- SnMnMgLaO$_{6}$ [Pc, No. 7]: r2SCAN+U and HSE06 elastic constant (C11) 273 GPa, elastic constant (C12) 129 GPa, elastic constant (C13) 106 GPa, elastic constant (C22) 282 GPa, elastic constant (C23) 93.8 GPa, elastic constant (C33) 167 GPa
- GeB4O7 [Pmn21]: r²SCAN elastic constant (C44) 103 GPa, elastic constant (C55) 119 GPa, elastic constant (C66) 130 GPa
- BaP$_{10}$ [Cmc2$_{1}$, No. 36]: r²SCAN elastic constant (C11) 155 GPa, elastic constant (C12) 9.0 GPa, elastic constant (C13) 8.0 GPa, elastic constant (C22) 40.8 GPa, elastic constant (C23) 8.8 GPa, elastic constant (C33) 57.4 GPa
- InSbSe [Cm, No. 8]: r2SCAN+rVV10 and r2SCAN elastic constant (C46) -4.2 GPa
- SnCdAg$_{2}$Se$_{2}$S$_{2}$ [C2, No. 5]: r2SCAN+rVV10 and r2SCAN elastic constant (C46) -1.8 GPa
- MgIn2Te2Se2 [C2]: r2SCAN+rVV10 and r2SCAN elastic constant (C11) 67.1 GPa, elastic constant (C12) 26.4 GPa, elastic constant (C13) 10.7 GPa, elastic constant (C22) 40.6 GPa, elastic constant (C23) 23.6 GPa, elastic constant (C33) 44.6 GPa
- MnHfAs$_{2}$O$_{8}$ [I$\bar{4}$m2, No. 119]: r2SCAN+U and HSE06 elastic constant (C11) 273 GPa, elastic constant (C12) 64.9 GPa, elastic constant (C13) 120 GPa, elastic constant (C33) 381 GPa, elastic constant (C44) 75.1 GPa, elastic constant (C66) 33.4 GPa
- Ir$_{2}$Ba$_{5}$O$_{10}$ [C222$_{1}$, No. 20]: PBEsol+U elastic constant (C44) 33.4 GPa, elastic constant (C55) 36.1 GPa, elastic constant (C66) 29.2 GPa
- dicopper sulfide [P4$_{3}$2$_{1}$2, No. 96]: r²SCAN elastic constant (C11) 151 GPa, elastic constant (C12) 90.3 GPa, elastic constant (C13) 83.0 GPa, elastic constant (C33) 121 GPa, elastic constant (C44) 41.8 GPa, elastic constant (C66) 25.9 GPa
- CsNa$_{3}$P$_{4}$O$_{12}$·4H$_{2}$O [Imm2, No. 44]: r²SCAN elastic constant (C11) 74.0 GPa, elastic constant (C12) 18.8 GPa, elastic constant (C13) 16.9 GPa, elastic constant (C22) 64.5 GPa, elastic constant (C23) 14.2 GPa, elastic constant (C33) 42.9 GPa
- lithium hydrogen selenite [P2$_{1}$2$_{1}$2$_{1}$, No. 19]: r²SCAN elastic constant (C11) 28.7 GPa, elastic constant (C12) 18.4 GPa, elastic constant (C13) 11.1 GPa, elastic constant (C22) 45.3 GPa, elastic constant (C23) 12.8 GPa, elastic constant (C33) 64.0 GPa
- SrMg2MoN4 [Pmn21]: r²SCAN elastic constant (C11) 189 GPa, elastic constant (C12) 110 GPa, elastic constant (C13) 92.4 GPa, elastic constant (C22) 126 GPa, elastic constant (C23) 53.0 GPa, elastic constant (C33) 175 GPa
- Cu2Ga2Te3S [C2]: r2SCAN+rVV10 and r2SCAN elastic constant (C46) -0.3 GPa
- defect chalcopyrite zinc selenogallate: r²SCAN elastic constant (C16) 0.7 GPa
- sulvanite Cu3VS4 [P-43m]: r²SCAN elastic constant (C11) 101 GPa, elastic constant (C12) 19.9 GPa, elastic constant (C44) 21.7 GPa
- In3MoO7 [P21]: r2SCAN+U and HSE06 elastic constant (C11) 302 GPa, elastic constant (C12) 145 GPa, elastic constant (C13) 117 GPa, elastic constant (C22) 250 GPa, elastic constant (C23) 88.1 GPa, elastic constant (C33) 224 GPa
- ZnCdGe$_{2}$As$_{4}$ [I$\bar{4}$, No. 82]: r²SCAN elastic constant (C16) -0.1 GPa
- Bi$_{2}$MgCaBa [Cmc2$_{1}$, No. 36]: r2SCAN+rVV10 and r2SCAN elastic constant (C11) 76.1 GPa, elastic constant (C12) 31.2 GPa, elastic constant (C13) 18.8 GPa, elastic constant (C22) 63.3 GPa, elastic constant (C23) 12.5 GPa, elastic constant (C33) 54.3 GPa
- hexagonal potassium germanium fluoride [P6$_{3}$mc, No. 186]: r²SCAN elastic constant (C11) 51.7 GPa, elastic constant (C12) 19.5 GPa, elastic constant (C13) 17.6 GPa, elastic constant (C33) 45.9 GPa, elastic constant (C44) 14.2 GPa
- Rb2Be2Si2O7 [Pnn2]: r²SCAN elastic constant (C11) 152 GPa, elastic constant (C12) 38.4 GPa, elastic constant (C13) 22.2 GPa, elastic constant (C22) 55.8 GPa, elastic constant (C23) 35.3 GPa, elastic constant (C33) 139 GPa
- SnCdAsP [I2$_{1}$2$_{1}$2$_{1}$, No. 24]: r2SCAN+rVV10 and r2SCAN elastic constant (C44) 39.0 GPa, elastic constant (C55) 38.1 GPa, elastic constant (C66) 37.9 GPa
- ZnBeGe$_{2}$As$_{4}$ [I$\bar{4}$, No. 82]: r²SCAN elastic constant (C11) 121 GPa, elastic constant (C12) 49.4 GPa, elastic constant (C13) 49.3 GPa, elastic constant (C33) 123 GPa, elastic constant (C44) 63.3 GPa, elastic constant (C66) 62.9 GPa
- C5H11CoNO7S [P2_1]: r2SCAN+rVV10 and HSE06 elastic constant (C46) -0.6 GPa
- SnMg$_{2}$SiP$_{4}$ [I$\bar{4}$, No. 82]: r²SCAN elastic constant (C16) -1.0 GPa